First-principles data

Q: What does PET-OMat-S (machine-learned potential) give for SrPt5 (P6/mmm) (remark: without LO-TO splitting)?
A: The highest zone-center phonon is 199 cm⁻¹.

Q: What does optB86b-vdW give for orthorhombic MgSbAs (I2_12_12_1, no. 24)?
A: The volume is 26.8 Å³ per atom.

Task: estimate the TASK result for tetragonal Cd2SnSe4 (I-42m, no. 121).
Answer: electron effective mass 0.28 electron masses

Task: estimate the HSE06+D3(BJ) result for monoclinic Ca2CdIBr5 (Cm, no. 8) (+1.2% uniaxial strain parallel to [010]).
Answer: lowest optical phonon at the zone centre (negative if imaginary) 30.54 cm⁻¹

Task: estimate the DFT (LDA) result for MgSnO2 (I4mm) (-0.5% biaxial strain in the (100) plane) (remark: without LO-TO splitting).
Answer: highest zone-center phonon 595 cm⁻¹

Task: estimate the DFT-r2SCAN result for tetragonal AgZnGaAl2 (I4mm, no. 107).
Answer: resistivity times mean free path, ρλ (along c) 38.82 10⁻¹⁶ Ω m²

Q: What does DFT-HSE06 give for Sn2CGe (P63mc) (-2.4% biaxial strain in the (10-10) plane)?
A: The density of states within about 0.2 eV of the Fermi level is 0.097 states/eV per atom, the energy relative to the unstrained cell is 13.02 meV/atom and the mean in-plane stress, positive in tension is -4.176 GPa.

Task: estimate the DFT-PBEsol result for TaRu2 (Cmmm).
Answer: elastic Debye temperature 375.4 K

Q: What does DFT-PBEsol give for tetragonal RbK2ReO4 (I-4, no. 82) (under 10 GPa)?
A: The lowest optical phonon at the zone centre (negative if imaginary) is 102.2 cm⁻¹, the mean electronic relative permittivity is 3.578, the long-wavelength refractive index (mean over directions) is 1.891 and the birefringence (extraordinary less ordinary index) is -0.137.

Task: estimate the DFT-r2SCAN result for orthorhombic Mg2HgZnTe2Se2 (Pmm2, no. 25) (remark: doubtful).
Answer: hole mass (harmonic mean over directions) 0.344 m_e

Q: What does DFT (LDA) give for orthorhombic ZrPtPd2 (Cmcm, no. 63)?
A: The density of states within about 0.2 eV of the Fermi level is 0.278 states/eV per atom.

Q: What does PET-OMat-S (machine-learned potential) give for trigonal MgYCu2Ga2 (P-3m1, no. 164)?
A: The elastic constant C44 is 41.83 GPa, the Poisson's ratio (Hill average) is 0.263, the longitudinal speed of sound in a polycrystal is 4.769 km/s, the transverse speed of sound in a polycrystal is 2.703 km/s and the elastic Debye temperature is 343.2 K.